DFT results

[DFT (r2SCAN)] TiSnO4 (space group I41md): theoretical lowest direct bandgap = 2.20 eV, theoretical E_g (with SOC) = 2.20 eV
[r²SCAN+rVV10] MgSb₂S₄ (space group C2/m, no. 12): theoretical lowest direct bandgap = 1.99 eV, theoretical E_g (with SOC) = 1.45 eV
[DFT (r2SCAN)] Y₄N₂S₃ (space group C2/m, no. 12): theoretical lowest direct bandgap = 1.79 eV
[DFT (r2SCAN)] K₂Ti₂O₅ (space group C2/m, no. 12): theoretical lowest direct bandgap = 3.81 eV
[DFT (r2SCAN)] SnSi(PO₄)₂ (space group C2/m, no. 12): theoretical lowest direct bandgap = 4.81 eV, theoretical E_g (with SOC) = 4.69 eV
[DFT (r2SCAN)] K₂BaCr₂O₈ (space group R-3m, no. 166): theoretical lowest direct bandgap = 3.39 eV
[DFT (r2SCAN)] BaBiO(AsO₄) (space group P-1, no. 2): theoretical lowest direct bandgap = 4.00 eV, theoretical E_g (with SOC) = 3.68 eV
[DFT (r2SCAN)] BaGe(AsO₄)₂ (space group C2/m, no. 12): theoretical lowest direct bandgap = 3.93 eV
[DFT (r2SCAN)] Ba₃ThF₁₀ (space group Cmcm, no. 63): theoretical lowest direct bandgap = 7.42 eV, theoretical E_g (with SOC) = 7.25 eV
[DFT (r2SCAN)] BaAlSiH (space group P3m1, no. 156): theoretical lowest direct bandgap = 1.39 eV
[DFT (r2SCAN)] Ba₂SrSn₂O₇ (space group I4/mmm, no. 139): theoretical lowest direct bandgap = 3.29 eV, theoretical E_g (with SOC) = 2.87 eV
[DFT (r2SCAN)] PbZrF₆ (space group Cmme, no. 67): theoretical lowest direct bandgap = 5.62 eV, theoretical E_g (with SOC) = 5.03 eV